HSEsol gives Cs2 N1 O2 Ta1 (Cmcm) a formation enthalpy of -1.81 eV per atom.
Experimentally, V2O3 (R-3c) has a formation enthalpy of -1218.8 kJ/mol (hexagonal, 298 K). r2SCAN+U gives rhombohedral vanadium sesquioxide a formation enthalpy of -2.51 eV per atom.
HSE06 gives HfI3 (C2/m) a formation enthalpy of -0.98 eV per atom.
r2SCAN predicts that CaF2-type PtGa₂ has a formation enthalpy of -0.63 eV per atom.
r2SCAN0 predicts that F4 Mg1 Na2 (I4/mmm) has a formation enthalpy of -3.37 eV per atom.
r2SCAN+U gives F3 Mg1 Mn1 (Pm-3m) a formation enthalpy of -2.73 eV per atom.
r2SCAN+D4 predicts that Al1 Bi2 Br5 Te2 (P-1) has a formation enthalpy of -0.82 eV per atom.
r2SCANh gives Br2 Cl2 Li1 Y1 (I-4) a formation enthalpy of -2.21 eV per atom.